Crystal & Space group & Case & Method & Result \\
\hline
Ba2AlSiP & P21/m & (010) surface, 13.0 Å film & HSE06 hybrid DFT & avg. NN distance r$_{NN}$ 2.659 Å; geometric slab thickness excluding atomic radii 10.94 Å; shortest interatomic distance 2.274 Å \\
MgYIr$_{4}$ & F$\bar{4}$3m, cubic & - & WC & electronic density of states near the Fermi level (within about 0.4 eV) 0.817 states/eV per atom \\